First-principles data

DFT (r2SCAN) run on trigonal CdHgMn2Te4 (space group P3m1), lattice fixed to that of CdHgZn2Te4 finished: net magnetization = 1.25 μB per atom